First-principles data

1. pristine MgO(100), ordered monolayer of the alcohol C18H38O (R-OH → RO* + H*, R = octadecyl, H* on a surface anion): rev-vdW-DF2 (remark: this kind of calculation missed its lab check; at one density or more, protons moved, so the layer isn't quite the equation's product) surface density that minimises the energy per adsorbed molecule (3.25, 3.79 and 4.55 compared) 4.55 molecules/nm²
2. SiC (carborundum) [P6_3mc, hexagonal], cleavage along the (0001) plane, w-structure, fracture between planes separated by 1.90 Å, exposing Si on one side and C on the opposite side: DFT-r2SCAN cleavage stress σ at an opening of 0.15 Å (unrelaxed) 35.0 GPa, cleavage stress σ at an opening of 0.3 Å (unrelaxed) 51.2 GPa, cleavage stress σ at an opening of 0.45 Å (unrelaxed) 57.0 GPa, cleavage stress σ at an opening of 0.53 Å (unrelaxed) 57.6 GPa, cleavage stress σ at an opening of 0.6 Å (unrelaxed) 57.2 GPa, cleavage stress σ at an opening of 0.8 Å (unrelaxed) 53.3 GPa
3. PtAl2 (platinum dialuminide) [Fm-3m, cubic], CaF2-type lattice, uniaxial strain perpendicular to (110), no lateral (Poisson) relaxation: DFT-PBEsol true stress in tension at 1.2% strain 2.36 GPa, true stress in tension at 3% strain 5.77 GPa, true stress in tension at 6% strain 11.0 GPa, true stress in tension at 9% strain 15.7 GPa, true stress in tension at 12% strain 19.4 GPa, true stress in tension at 15% strain 22.1 GPa
4. Ru(0001), with a quarter layer of O in hcp hollows (2×2), band of the Al-C stretch of CH3 bonded to Al and Ru (mixed with the Al-O stretch of O bonded to Al and three Ru; the higher in wavenumber of 2 such; one mode per cell) at the reacting site after the step AlMe3 → AlMe2* + Me*, cell area 1.0 nm²: r2SCAN+rVV10 (remark: such values missed their lab check in r2SCAN+rVV10; the product may have lower forms) harmonic wavenumber 590 cm^-1
5. Ge(111) with H termination away from the reaction site, reaction F* + H* → HF(g) (recombinative desorption) at two neighbouring top atoms (Ge-F and Ge-H), 1.25 nm² surface cell: HSE06-D3(BJ)//r2SCAN+rVV10 (remark: r2SCAN+rVV10 missed its lab check on barriers) activation energy 1.96 eV, activation energy of the reverse reaction starting from the adsorbed products 0.40 eV, overall reaction barrier, maximum energy rise from any state to a subsequent state, including product desorption 1.96 eV
6. reaction Rh(EtCp)(cod)* → Rh(cod)* + (EtCp)* on Rh(211) precovered with 1.1 (EtCp) per nm², 1.78 nm² cell, cod: 1,5-cyclooctadiene: harmonic transition-state theory on optB88-vdW//rev-vdW-DF2 (remark: the same calculation in rev-vdW-DF2 missed its lab check on clean surfaces' barriers; may be too fast, as any rise to the separated fragments isn't counted) log10 of the reactive sticking probability at 300 °C, assuming no blocking by the layer 0.0
7. crystalline BAs (F-43m) containing 6.25 Sn_B impurities per hundred B sites (2.3×10²¹ cm⁻³), non-SOC calculation, ordered array of neutral impurities, host at its undoped r2SCAN lattice constants: DFT-r2SCAN (remark: not checked against measurements; the Fermi level is uncertain) Fermi level position above the CBM 0.435 eV
8. AlCu3 [Pmmn, orthorhombic], unsupported 0.45-nm-thick nanosheet with (001) faces, made, 4 atomic planes, both surfaces mixed Al-Cu, terminating cut 0.77 Å above the next Cu plane, b longer than a: RPBE on rescaled r2SCAN geometries density of states at the Fermi level 0.433 states/(eV atom)